Calculated properties

When a 2D sheet of In2Ga2SSe3 (strained +0.75% along both in-plane axes) is calculated with HSE06@PBE (remark: doubtful), the electron affinity is 3.96 eV.

We ran PBE+D3(BJ) on Cs2LiLaCl6 (P4/mmm) (P4/mmm chemical order, 33% hetero-pairs) and found that its computed band gap is 3.02 eV.

When La3GdO4Br4 (P4mm) is calculated with PBE+U, the lattice parameter along the a axis is 4.041 Å and the c-axis lattice parameter is 17.79 Å.

We ran MACE-MPA-0 (machine-learned potential) on Pb2BiTaO6 (Pmna) and found that its volume per atom is 15.7 Å³/atom.

When Zn3SSeTe (P3m1) is calculated with GW (G₀W₀@PBE), the computed smallest direct gap is 1.242 eV.

When LiAuS (Fddd) (biaxial ε∥ = +1%, (100) plane) is calculated with PET-OMat-S+D3(BJ) (machine-learned potential), the strain-induced change in total energy is 1.060 meV per atom and the average in-plane stress (σxx + σyy)/2 (tensile > 0) is 0.879 GPa.

When AsPN2I4 (Cm) is calculated with PBE+D3(BJ), the mean first-shell distance at the I site is 2.524 Å.

When Sc2GaAl3N6 (Cm) (+1% axial strain in the [001] direction) is calculated with DFT-PBEsol, the average electron effective mass is 0.29 mₑ.

When Mn2MgF6 (P-3m1) is calculated with SevenNet-0 (machine-learned potential) (remark: not the ground state), the volume per atom is 11.5 Å³/atom.

We ran SevenNet-l3i5 (machine-learned potential) on ZrIr3B2 (P6/mmm) and found that its K0 is 276 GPa.

We ran LDA (VWN) on antiperovskite Fe3RhN (Pm-3m) (+1% biaxial strain in the (001) plane, other dimensions held) and found that its computed band gap is 0.00 eV.

When TiTaRu2 (P4/mmm) is calculated with PET-OMat-S (machine-learned potential), the lowest zone-centre optic mode frequency (negative when imaginary) is 126.2 1/cm.